Computed values

- Ba2YS3, (10-10) thin film, about 14 Å thick (on the ordered crystal's own axes), with Sr for the outermost Ba: DFT-HSE06 theoretical bandgap 0.00 eV
- HfPd2Cu, (100) thin film, about 8 Å thick ({110} on the underlying tetragonal axes), with Ni for the outermost Cu: DFT-r2SCAN theoretical bandgap 0.00 eV
- Sb4Te3 [No. 166], (11-20) surface, 6.5 Å film: DFT-HSE06 theoretical bandgap 0.00 eV
- MgScCu2Ga2 [No. 164], (11-20) surface, 8.5 Å film: HISS+SOC theoretical bandgap 0.00 eV
- Y3NpSb4 [Pm-3m]: HISS theoretical bandgap 0.00 eV
- Ba3In2O4S2 [No. 139], (101) surface, 8.4 Å film: HISS theoretical bandgap 2.10 eV
- Au4Cu4Ge [No. 139]: DFT-r2SCAN theoretical bandgap 0.00 eV
- In7GaSe5S3 [No. 6]: HSE06+D3(BJ) theoretical bandgap 1.39 eV
- BaY3Ru [No. 51], (001) surface, 6.6 Å film: DFT-PBEsol theoretical bandgap 0.00 eV
- Ge3Te4 [No. 166], 2D slab, 2 layers: DFT-HSE06 theoretical bandgap 0.00 eV
- ordered Sn0.5Ge0.5 [No. 8]: optB88-vdW theoretical bandgap 0.00 eV
- BaPt2Sb2 [No. 12], (110) surface, 19.1 Å film: DFT-HSE06 theoretical bandgap 0.00 eV [expt.: bulk BaPt2Sb2 (monoclinic variant of CaBe2Ge2 type, C2/m): band gap 0 eV (a metal, no gap)]
- RbNaCdO2, (001) film, about 7 Å thick (on the ordered crystal's own axes), with Cs for the outermost Rb: DFT-HSE06 theoretical bandgap 2.62 eV
- SbVS4 [No. 10]: DFT (LDA) theoretical bandgap 0.00 eV
- Ta2NbCN2 [P3m1], (11-20) surface, 4.4 Å film: DFT-PBEsol theoretical bandgap 0.00 eV
- Cr3N2 [No. 167], (0001) surface, 4.7 Å film: DFT (LDA) theoretical bandgap 0.00 eV
- Mn3Cu4Ge2 [No. 189], (10-10) surface, 12.0 Å film: DFT-HSE06 theoretical bandgap 0.00 eV
- Rh4PtGa5 [No. 123], (101) surface, 8.6 Å film: DFT-HSE06 theoretical bandgap 0.00 eV
- LiAg3Lu4Te8 [P-3m1]: DFT-HSE06 (remark: doubtful: the cell may not be fully relaxed) theoretical bandgap 1.34 eV
- Ca2Pd2Ag [No. 71], (100) surface, 6.7 Å film: HSE12s+SOC theoretical bandgap 0.00 eV
- CaMgAl [No. 189], (10-10) surface, 20.3 Å film: DFT-HSE06 theoretical bandgap 0.00 eV
- Mg2Ir2Al [No. 71], (100) surface, 7.8 Å film: DFT-HSE06 theoretical bandgap 0.00 eV
- AgOF [No. 12], (010) surface, 4.8 Å film: HISS (remark: doubtful: the cells may be in different spin or electronic states, so their differences needn't come from the stated change) theoretical bandgap 1.00 eV
- ZnInNO [No. 29]: DFT-HSE06 theoretical bandgap 1.35 eV